Formula & Symmetry & Functional & Result \\
\hline
CaYPtCu & Amm2 & r2SCAN meta-GGA & mean Bader charge on calcium atoms 1.34 e; mean Bader charge on yttrium atoms 1.64 e; mean Bader charge on platinum atoms -1.96 e; mean Bader charge on copper atoms -1.03 e \\
NaGaTeSe & Cc, #9 & r2SCAN+rVV10 & mean Bader charge on sodium atoms 0.85 e; mean Bader charge on gallium atoms 0.92 e; mean Bader charge on tellurium atoms -0.80 e; mean Bader charge on selenium atoms -0.97 e \\
Fe2RhAl3 & P4/mmm, #123 & r2SCAN meta-GGA & mean Bader charge on iron atoms -1.38 e; mean Bader charge on rhodium atoms -2.24 e; mean Bader charge on aluminum atoms 1.67 e \\
YSnGe2 & P4/mmm, #123 & r2SCAN meta-GGA & mean Bader charge on yttrium atoms 1.62 e; mean Bader charge on tin atoms -0.23 e; mean Bader charge on germanium atoms -0.69 e \\
MgMn4O8 & Imm2, #44 & r2SCAN+U & mean Bader charge on magnesium atoms 1.76 e; mean Bader charge on manganese atoms 1.90 e; mean Bader charge on oxygen atoms -1.17 e \\
ScVO2Cl2 & Pmm2 & r2SCAN+U+rVV10 & mean Bader charge on scandium atoms 2.07 e; mean Bader charge on vanadium atoms 1.90 e; mean Bader charge on oxygen atoms -1.32 e; mean Bader charge on chlorine atoms -0.66 e \\
UTa2OS6Cl6 & P-1, #2 & r2SCAN+rVV10 & mean Bader charge on uranium atoms 2.32 e; mean Bader charge on tantalum atoms 2.42 e; mean Bader charge on oxygen atoms -1.23 e; mean Bader charge on sulfur atoms -0.40 e; mean Bader charge on chlorine atoms -0.59 e \\
Tl4ZnCl6 & Cc, #9 & r2SCAN+rVV10 & mean Bader charge on thallium atoms 0.74 e; mean Bader charge on zinc atoms 1.14 e; mean Bader charge on chlorine atoms -0.69 e \\